At the LDA level, tetragonal P42/nmc ZrO$_2$:Al (12.5% of cation sites) with compensating vacancies on 3.12% of O sites, the dopants clustered on adjacent sites (Zr$_{28}$Al$_4$O$_{62}$ periodic cell, no epitaxial constraint, relaxed lattice) (remark: not checked against measurements; the tetragonal cell is distorted, and is tetragonal only on average) shows a one third of the trace of the optical dielectric tensor of 5.22.
At the HSE06-D3(BJ)//r²SCAN+rVV10 level, the reaction NH2* + H2O → OH* + NH3 (surface group's replacement) on amorphous Si2N2O with 1.7 NH2, 3.4 OH and 3.4 NH per nm² (1.18 nm² supercell) (remark: not checked against measurements; one patch of a glass that a learned potential made) shows a pre-reaction adsorption energy (negative = energetically favorable) of -0.86 eV and an energy of the separated products relative to the separated reactants for the best site identified of -0.45 eV.
At the r²SCAN+rVV10//rev-vdW-DF2 level, CCCHCHCHCO(ads) on Ir(100) (remark: the same calculation in rev-vdW-DF2 missed its lab check) shows a ΔE$_{form}$ with CH$_4$, H$_2$O and H$_2$ gases as the energy reference of 6.03 eV.
At the PBEsol on HSE06 geometries level, interstitial H (charge +1; 0.2 Å into the Al0.25Ga0.75N from the interface at the Ga face (0001) of GaN; nearest its centre are H at 0.0 Å, N at 1.0 Å and Ga at 1.9 Å) in a stack of pseudomorphic Al$_{0.25}$Ga$_{0.75}$N/GaN(0001) (remark: atoms' shifts narrowly missed their lab check; one small model of the interface; the alloy is an ordered stand-in) shows a defect-induced initial-state ΔE$_B$(N 1s) for one atom at a distance of 1.0 Å from the defect center of 0.71 eV, a defect-induced initial-state ΔE$_B$(Ga 2p) for one atom at a distance of 1.9 Å from the defect center of 1.21 eV, a defect-induced initial-state Ga 2p binding-energy shift averaged over 3 atoms 2.4 Å from the defect center of 0.36 eV, a defect-induced initial-state N 1s binding-energy shift averaged over 3 atoms 2.7 Å from the defect center of 0.56 eV, a defect-induced initial-state N 1s binding-energy shift averaged over 6 atoms 3.3 Å from the defect center of 0.32 eV and a defect-induced initial-state Ga 2p binding-energy shift averaged over 2 atoms 3.4 Å from the defect center of 0.33 eV.
At the r2SCAN level, polar orthorhombic (Pca21) HfO2 with Ba on 3.12% of the cation sites and Mo on 3.12% of the cation sites (stress-free, one quasi-random Hf30BaMoO64 cell, uniform polarization reversal through the tetragonal structure) (remark: the same calculation in r2SCAN+rVV10 missed its lab check; real films switch at far lower fields) shows an intrinsic coercive field from the maximum slope of the switching path, forward of 11.6 MV/cm and an ideal coercive field from the steepest point of the switching energy profile, backward of 11.7 MV/cm.
At the r2SCAN level, an interstitial O atom (O$_{i}$) in Ti$_3$SiC$_2$ (titanium silicon carbide) [P6$_3$/mmc, no. 194] (most stable site, O replaces C and kicks it off its lattice site, O bonded to 6 Ti, displaced C off-lattice) shows a lowest of the three local vibrational mode energies of O (host atoms fixed) of 50 meV, an energy quantum of the second-highest of the three localised oxygen vibrations with the host held fixed of 54 meV and a highest of the three localised-mode energies of oxygen (frozen host) of 55 meV.
According to r²SCAN+rVV10, GaMe3 adsorbed on diamond(111), with one H on each top C atom (coverage 1.14 per nm², intact) has a minimum nonbonded Ga(ads)···H(surf) distance of 2.57 Å.
According to r²SCAN on HSE06 geometries, an interstitial Mn atom next to a substitutional Au dopant (Mn$_{i}$–Au$_{Si}$) in Si (silicon) (charge state +1, total spin 3/2, approximate point group C3v) (remark: may be spin-contaminated; sensitive to the k-mesh) has a total gold spin population of -0.21 electrons, a total manganese spin population of 3.73 electrons and a total silicon spin population of -0.53 electrons.
At the r²SCAN ΔSCF on r²SCAN+rVV10 geometries level, an F atom (bonded to 3 Mo of the surface; one of 4 alike) of reacted SF4 (split into S (on Mo) and 4 × F (on Mo)) on bare Mo(110) (coverage 0.89 per nm²) (remark: its lab check passed, but had no case like this; other products may be lower) shows a F 1s BE (vs. E$_F$, one-point calibration to experiment) of 684.71 eV.
At the PBEsol on r²SCAN+rVV10 geometries level, the Mo/o-ZrO$_2$/Mo stack in short circuit ((001)-oriented Pca2_1 film, (110)-oriented metal) (8 cation planes thick, bcc Mo strained to fit the film, abrupt single-domain model, polarization counted from cubic fluorite, with 1/2 H added for each outermost cation at its top interface, polarized away from the top interface) (remark: not checked against measurements) shows an internal electric field along the film normal (positive along the polarization) of -0.8 MV/cm.
According to r²SCAN+rVV10, a surface O atom (bonded to 2 Ti, and to Al of the adsorbate; 0.1 Å above the adsorbate-free surface's top heavy atom) beside intact adsorbed AlMe3 on clean anatase TiO$_2$(101) (surface coverage 0.86 nm⁻²) has a d$_{min}$(O–Ti) of 1.87 Å, a d$_{max}$(O–Ti) of 1.96 Å and a surface–adsorbate O–Al bond length of 1.82 Å.
According to r²SCAN+rVV10, the Ru/o-ZrO$_2$/Ru stack in short circuit ((111)-oriented Pca2_1 film, (0001)-oriented metal) (6 cation planes thick, hcp Ru strained to fit the film, abrupt single-domain model, polarization counted from cubic fluorite, with 1/2 N added for each outermost cation at its top interface, polarized away from the top interface) (remark: not checked against measurements; includes any change in the interface's reconstruction) has a formation energy with respect to the stoichiometric interface and N$_2$ at 0 K, without corrections of -0.53 eV per N added.
According to PBEsol, ruthenium substituted on a Si site at the CSL interface between C54-type TiSi$_2$(001) and Si-terminated 3C-SiC(111) (interfacial area of 0.59 nm² per solute, 3:7 surface-cell matching, rotated 10.7°, strains of 1.6% and 1% applied to SiC, a the shortest and c the longest lattice axis) (remark: not checked against measurements; an idealized interface, with no sites tried inside the SiC) has a segregation energy at the most stable site, relative to a substitutional site in bulk TiSi$_2$ (negative = favorable segregation) of -3.24 eV.
At the LAK with a full core hole on r²SCAN geometries level, an O atom (of a hydroxyl; neighbours Zn at 2.10 Å (which has 5 O), In at 2.16 Å (6 O), In at 2.23 Å (5 O); H at 0.977 Å; 0.98 Å from the defect) at interstitial H (charge +1; as a hydroxyl; nearest metals Zn at 2.4 Å, Zn at 2.5 Å, Zn at 2.5 Å, In at 2.6 Å and In at 2.7 Å) in amorphous phase of In-Ga-Zn-O with 5:1:3 cation stoichiometry (remark: such values missed their lab check; a learned potential made the glass; the structure isn't a minimum in HSE06; includes a lasting rearrangement of the glass) shows an E$_{onset}$(with defect) − E$_{onset}$(without defect) for the same atom's O K-edge absorption of 1.93 eV and an O K-edge XAS centroid shift vs. the same atom in the defect-free structure of 0.87 eV.
At the HSE06 level, Sr on Ga's site in wurtzite GaN [P63mc] (charge 0, spin 1/2, about Cs symmetry) shows a total gallium spin population of -0.02 electrons, a total nitrogen spin population of 0.97 electrons and a total strontium spin population of 0.05 electrons.
At the r²SCAN with semicore states level, an O atom (bonded to 2 In and 2 Zn at 1.99 to 2.16 Å) (the lower in coupling of 2 such) in amorphous ternary oxide containing indium and zinc in a mole ratio of 1 to 2 (defect-free, melt-quenched sample 3) (remark: such values missed their lab check; a learned potential made the glass) shows a ¹⁷O quadrupolar coupling constant C_Q of 1.28 MHz.
At the RPBE on r²SCAN geometries level, Ag diffusing by the vacancy mechanism in intermetallic RuTi [Pm-3m, no. 221] (substitutional on the Ti site, paired with V_Ti) (remark: not checked against measurements; an upper bound; activation energies built on it missed their lab check) shows a barrier to long-range 3D migration of 2.37 eV and a maximum saddle-point energy of the dopant-moving jumps, with the lowest dopant–vacancy pair as zero of 2.13 eV.
At the r²SCAN+rVV10 level, the etch step (*O)SiF3 + CF3(g) → *O• + SiF3(CF3)(g) (CF3• breaking the last Si-O back bond, from the Si side; once the site has reacted with 2 HF) on (101)-oriented SiO$_2$ in the alpha-cristobalite phase with 4.9 surface F atoms per nm² (1.63 nm² surface cell) shows a Si-C distance at the transition state (a bond that the reaction forms) of 1.92 Å and a silicon–oxygen separation in the transition state for the bond that breaks of 2.10 Å.
According to HSE06 on r²SCAN geometries, an O atom (bonded to 3 Ga; 3.46 Å from the defect) at an O vacancy holding one H (charge -1; as H on metal; the missing O was bonded to 3 Ga; nearest metals Ga at 1.4 Å, Ga at 1.5 Å, Ga at 2.6 Å, Ga at 2.8 Å and Ga at 3.4 Å) in amorphous Ga2O3 (remark: such values missed their lab check; a learned potential made the glass; the structure isn't a minimum in HSE06; metals trap two of the electrons) has a ¹⁷O quadrupolar coupling constant C_Q of 6.66 MHz.
At the LAK ΔSCF on r²SCAN geometries level, an O atom (of a hydroxyl; neighbours Zn at 1.92 Å (which has 4 O), In at 2.18 Å (7 O), In at 2.57 Å (6 O); H at 0.993 Å; 0.99 Å from the defect) at an O vacancy holding two H (charge +2; as one H on metal and a hydroxyl; the missing O was bonded to 1 In and 2 Zn; nearest metals Zn at 1.9 Å, Zn at 2.0 Å, In at 2.1 Å, In at 3.3 Å and Ga at 3.4 Å) in amorphous phase of In-Ga-Zn-O with 3:1:2 cation stoichiometry (remark: a learned potential made the glass; without the cell's charged background, about 0.2 eV higher per unit of positive charge) shows an O 1s BE shift vs. mean O BE of the defect-free film of 1.40 eV.
At the TASK level, oxygen vacancy with incorporated fluorine near the interface between amorphous HfO$_2$ and the amorphous SiO$_2$ beneath it (a-SiO$_2$ side of interface 1, d = 1.5 Å) (remark: one site in one model; the same calculation in HSE06 missed its lab check) shows an E$_t$ − E$_v$ (+1/-1), a-HfO$_2$ of 4.35 eV.
According to ωB97M-V//ωB97X-D3(BJ), the gas-phase dissociation AsMe2(OtBu)⁻ → AsMe(OtBu) + CH3⁻ (remark: not checked against measurements; the ion is at best metastable) has a 0 K dissociation energy of 2.01 eV.
According to rev-vdW-DF2, CH3CC adsorbed on Al/Cu-terminated θ-CuAl2(101) has a shortest C-Al distance (adsorbate C, surface Al) of 2.02 Å, a d$_{max}$(C-C) within the adsorbate of 1.51 Å and an intramolecular C–H bond length of the adsorbed species of 1.10 Å.
At the HSE06 level, a Ti substitutional on Zr next to a Mg substitutional on Zr (Ti$_{Zr}$–Mg$_{Zr}$) in monoclinic zirconia [P2$_1$/c, no. 14] (lowest-energy configuration for each charge state) (remark: the pair may not be bound; its two charges lie on unlike sites or axes; not checked against measurements) shows a (2−/3−) charge transition level above the VBM of 4.30 eV, a pressure coefficient of ε(-2/-3) − E$_V$ of 20 meV/GPa and a linear pressure coefficient of E$_{CBM}$ − ε(-2/-3) of -24 meV/GPa.
At the harmonic transition-state theory on r²SCAN+rVV10//rev-vdW-DF2 level, the reaction Ti(CH3)2(Cp)* → Ti(CH3)(Cp)* + CH3* on Si/Ti-terminated C54-TiSi2(131) (axes a < b < c) (remark: the same calculation in rev-vdW-DF2 missed its lab check on barriers) shows a decadic logarithm of the forward rate coefficient in s⁻¹ at 200 °C of 12.6, a decadic logarithm of the forward rate coefficient in s⁻¹ at 300 °C of 12.6, a decadic logarithm of the forward rate coefficient in s⁻¹ at 400 °C of 12.7 and a log10 of the reverse rate constant in s⁻¹ at 300 °C, per site at unit coverages of 7.9.
At the ωB97M-V/SMD//B3LYP-D4 level, Si–Ge bond oxidation in Si(OH)$_3$-Ge(SiH$_3$)$_3$ (SiGe cluster model) by aqueous H$_2$O$_2$ (extra explicit H2O: 3, etchant: 1 mol/L, reaction type: multistep oxidation) (remark: this method missed its lab check; ωB97M-V's barriers for Ge and SiGe are far above those from measured etch rates) shows a gas-phase electronic contribution to the activation free energy at 25 °C of -43.8 kJ mol⁻¹, an implicit solvation contribution to the free energy barrier at 25 °C of 66.3 kJ mol⁻¹, a ΔZPE‡ at 25 °C of 5.0 kJ mol⁻¹, a thermal enthalpy contribution to ΔG‡ at 25 °C of -4.6 kJ mol⁻¹ and an activation entropy term −TΔS‡ at 25 °C of 63.2 kJ mol⁻¹.
At the binary-encounter-Bethe (BEB) theory on G0W0 levels//ωB97X-D3(BJ) level, gaseous Sc(NH2)(OEt)2 (name: amidodiethoxoscandium) (remark: not checked against measurements) shows a ⟨σ$_{ion}$ v⟩ for Maxwellian electrons at kT_e = 2 eV of 6.1e-16 m³/s, a ⟨σ$_{ion}$ v⟩ for Maxwellian electrons at kT_e = 3 eV of 4.8e-15 m³/s, a ⟨σ$_{ion}$ v⟩ for Maxwellian electrons at kT_e = 5 eV of 3e-14 m³/s and a ⟨σ$_{ion}$ v⟩ for Maxwellian electrons at kT_e = 10 eV of 1.5e-13 m³/s.
According to r2SCAN, BeSe (beryllium selenide) [F-43m, no. 216] (under (111)[11-2] shear, all other stress components relaxed) has a strain energy at 21% shear strain of 90.0 meV atom⁻¹, a strain energy at 24.5% shear strain of 117.8 meV atom⁻¹, a strain energy at 28% shear strain of 147.8 meV atom⁻¹, a strain energy at 31.5% shear strain of 179.8 meV atom⁻¹, a strain energy at 35% shear strain of 213.4 meV atom⁻¹ and a strain energy at 38.5% shear strain of 248.2 meV atom⁻¹.
At the RPBE level, S replacing Si at the coincidence heterointerface of the tetragonal polymorph of MoSi$_2$, (110) face, and the Ta-terminated (0001) face of WC-prototype TaN (0.71 nm² of interface per solute atom, surface cell ratio 4:9, relative rotation 0.1°, residual TaN strain 2.8% / 2.5%) (remark: not checked against measurements; an idealized interface, with no sites tried inside the TaN) shows a segregation energy at the most stable site, relative to a substitutional site in bulk MoSi$_2$ (negative = favorable segregation) of -0.89 eV.
At the LAK on r²SCAN geometries level, an O atom (bonded to 3 Ga at 1.83 to 2.09 Å) in amorphous ternary oxide containing gallium and zinc in a mole ratio of 5 to 1 (defect-free, melt-quenched sample 8) (remark: such values missed their lab check; a learned potential made the glass) shows a ¹⁷O quadrupolar coupling constant C_Q of 4.64 MHz.
According to RPBE, diffusion of the Mo vacancy along the coincidence interface of tetragonal MoSi2(110) with N-terminated TiN(111) (matched at 4:9 surface cells, rotated by 0.1°, TiN strained by 0.9% and 0.6%) (remark: the same calculation in r2SCAN missed its lab check; an idealized interface; not relaxed in its magnetic state) has a diffusion barrier along [-111] of 1.72 eV, a migration activation energy in-plane, at right angles to [-111] of 1.72 eV, a migration barrier along the easiest direction, referenced to bulk of -3.61 eV and a migration barrier in the easiest direction minus the bulk's, plus the segregation energy of -6.38 eV.
According to HSE06 on r²SCAN geometries, ruthenium interstitial in amorphous Y$_2$O$_3$ (in the 0 charge state, mean over the most stable site of each cell) (remark: not checked against measurements; a learned potential made the glass; the glass settled further in some cells) has a dissolution energy with respect to a free Ru atom of -2.37 eV.